Calculated properties

Y2ScC2 (C2/m); r2SCAN; EFG tensor eigenvalue V_zz for Sc: -10.2 ×10²¹ V/m²; asymmetry parameter of the electric field gradient at Sc: 0.88; absolute value of eQV_zz/h at the scandium nucleus: 54.3 MHz; max. NQR freq. (Sc): 10.7 MHz
Gd4B3C4 (No. 10); r2SCAN; logarithmic volume derivative of the magnetic moment: 0.05; inverse volume compressibility: 98.3 GPa
BaTaH7 (P21); r2SCAN; electron density-of-states effective mass: 1.1 m₀; effective conduction band density of states (300 K): 2.8e+19 per cm³; energy difference between the first and second conduction bands: 0.83 eV; hole effective mass m_h*: 1.6 m₀; hole DOS effective mass: 3.5 m₀; effective valence band density of states (300 K): 1.7e+20 per cm³
Pd6Pt2Au3 (No. 2); r2SCAN; mean atomic volume: 15.7 Å^3/atom